Compound & Symmetry & Method & Remark & Result \\
\hline
Sr2Ho3Ir4Ge10 & P4/mbm & DFT (r2SCAN) & - & bulk modulus K 110 GPa \\
ZnScGaTiO6 & P-1 & DD-RSH-CAM with spin-orbit coupling & - & computed smallest vertical gap relative to the band gap E$_{g}$, both from DD-RSH-CAM 0.02 eV \\
triclinic Ag$_{7}$ZnGa$_{7}$MoTe$_{4}$S$_{12}$ & P1 & DFT (r2SCAN) & - & maximum atomic magnetic moment μ$_{max}$ 2.48 Bohr magnetons; magnetization 0.00 T; energy gain of the FM state over the most stable alternative spin configuration -5 meV per magnetic atom \\
Rb4CdW2O6F6 & R-3m & r2SCAN+rVV10 & - & self-trapping energy E$_{ST}$ of a hole 0.89 eV; separation between the STH level and the top of the valence band 2.39 eV \\
hexagonal Al$_{2}$Mo$_{3}$N$_{6}$ & P6$_{3}$22 & hybrid DFT (HSE06) & - & computed E$_{g}$ (direct) 1.54 eV; computed electronic band gap E$_{g}$ with SOC included 1.06 eV \\
Sr3Al2Mo3O6N6 & Ia-3 & DFT (r2SCAN) & - & volumetric mass density 4.93 g/cm^3; energy above the convex hull of competing phases 147 meV/atom; cohesive energy 5.58 eV atom⁻¹ \\
(011) monoclinic CsAgZrTe$_{2}$S surface & P2$_{1}$/m & r2SCAN+rVV10 & - & E$_{surf}$ 0.5 J m⁻² \\
tetragonal Cu$_{3}$SiSe$_{4}$ & I$\bar{4}$2m & r2SCAN+rVV10 & - & volume per atom 20 Å^3/atom \\
Sc4TaC4Br & R-3m & DFT (r2SCAN) & - & total magnetic moment per atom 0.0 μB/atom \\
KTi2S4 & P2_1/m, no. 11 & DFT (r2SCAN) & - & rigidity modulus 22 GPa; elastic modulus (E) 55 GPa \\
rhombohedral Ca$_{3}$Ta$_{4}$O$_{12}$F$_{2}$ & R$\bar{3}$m & r2SCAN+U ΔSCF, scaled to measurement & - & estimated E$_{abs}$ (Ce³⁺, lowest 4f→5d) 3.65 eV \\
trigonal Co$_{5}$Pt$_{6}$Si & P$\bar{3}$m1 & DFT (r2SCAN) & the magnetic order is undecided & total magnetic moment per atom 1.0 μB/atom \\